AlB2P2As [I-4m2], +1.5% uniaxial strain along [001], other dimensions held by r2SCAN+D4 -> computed lowest direct bandgap 0.997 eV
MgAg2Zn [Fm-3m] by vdW-DF-C09 -> DOS near EF (about ±0.2 eV) 0.254 states/eV per atom, avg. Fermi velocity vF 13.75 10⁵ m/s
rock salt CaSe, at 4 GPa by PBEsol+D3 -> volume 23.4 Å³ per atom
AlB2-type VB2 by DFT-PBE -> DOS near EF (about ±0.4 eV) 0.377 states/eV per atom
HfNiGe [F-43m], on the lattice of HfNiSn by DFT-HSE06 -> magnetic moment per atom 0.00 μB per atom
Nowotny–Juza LiZnP, at 12 GPa by DFT-PBEsol -> compression modulus 118 GPa
PdHg2 [P4/mmm] by DFT (LDA) -> volume 20.9 Å³ per atom
α-GeTe by DFT-r2SCAN -> harmonic mean of the directional hole effective masses 0.191 mₑ; vs observed: hole mass = 0.3 m_e (2e+20 carriers per cm³, density-of-states)
CdZnS2 [P-4m2] by DFT (LDA) -> volume 21.0 Å³ per atom
Ti2WAl5 [P4/mmm] by DFT-PBE -> DOS near EF (about ±0.2 eV) 0.521 states/eV per atom
TaMoN2 [P6_3/mmc] by BLYP -> computed bandgap energy 0.00 eV
antifluorite Mg2Si, +3% uniaxial strain along [001], other dimensions held by DFT (LDA) (remark: doubtful: the gap is so narrow that the bands may be crossed or inverted) -> computed lowest direct bandgap 1.582 eV; vs observed: unstrained Mg2Si (Fm-3m): smallest direct gap = 2.17 eV
Ta [Im-3m] by DFT-PBEsol -> compression modulus 211 GPa; vs observed: bulk modulus = 196 GPa (298 K)
HfAu2Zn [Fm-3m] by DFT-PBEsol -> DOS near EF (about ±0.2 eV) 0.407 states/eV per atom, G_VRH 22.91 GPa, E_Hill 65.60 GPa, elastic stiffness constant C11 168.2 GPa, elastic stiffness constant C12 155.1 GPa, elastic stiffness constant C44 49.26 GPa
AlSb [F-43m], +0.5% biaxial strain in the (001) plane by DFT-PBEsol -> G_VRH 29.14 GPa, E_Hill 73.85 GPa, total energy per atom referenced to zero strain 0.330 meV per atom, average in-plane stress (tensile positive) 0.396 GPa, Poisson's ratio νH in the Hill approximation 0.267; vs observed: unstrained AlSb (F-43m): shear modulus = 32.5 GPa (isotropic average), Young's modulus = 83 GPa (polycrystal, 298 K); unstrained AlSb (zincblende, F-43m): Poisson's ratio = 0.33
HfSiC2 [P3m1] by PET-MAD-S 1.6 (machine-learned potential) -> lowest optical phonon frequency at Γ (imaginary shown as negative) 194.7 cm⁻¹, κl,avg (300 K) 70.55 W/(m K), lattice thermal conductivity perpendicular to the c axis at 300 K 75.49 W/(m K), κph ∥ c at 300 K 60.66 W/(m K), isotopically pure lattice thermal conductivity κ_pure at 300 K, averaged over x, y and z 73.63 W/(m K)